[spin-polarised G0W0@HSE06] Y3VO6 [No. 148]: onset of empty d states above EC in HSE06-based G0W0 = 0.00 eV
[spin-polarised G0W0@HSE06] V3MoO6 [No. 148], start: HSE06: onset of empty d states above EC in HSE06-based G0W0 = 0.00 eV
[spin-polarised G0W0@HSE06] AgVAs2S6 [No. 1]: onset of empty d states above EC in HSE06-based G0W0 = 0.00 eV
[spin-polarised G0W0@HSE06] NiWO4 [P2/c]: onset of empty d states above EC in HSE06-based G0W0 = 0.00 eV
[spin-polarised G0W0@HSE06] Cu3SiO4 [I-42m]: onset of empty d states above EC in HSE06-based G0W0 = 0.00 eV
[spin-polarised G0W0@HSE06] YCu2O4 [C2/c]: onset of empty d states above EC in HSE06-based G0W0 = 0.00 eV
[spin-polarised G0W0@HSE06] Cu2V2O7 [No. 2]: onset of empty d states above EC in HSE06-based G0W0 = 0.00 eV
[spin-polarised G0W0@HSE06] Li2MnO2 [P-3m1], start: HSE06: onset of empty d states above EC in HSE06-based G0W0 = 1.34 eV